Computed values

Si0.7Ca0.3O1.7 glass | r2SCAN+rVV10 (remark: a learned potential made the glass; this method failed its lab check; its conductivities tend to be low) | Allen-Feldman thermal conductivity (600 K): 0.944 W/(m K)
S0.58Sb0.24Ge0.18 glass | r2SCAN+rVV10 (remark: a learned potential made the glass; this method failed its lab check; its conductivities tend to be low) | Allen-Feldman thermal conductivity (600 K): 0.181 W/(m K)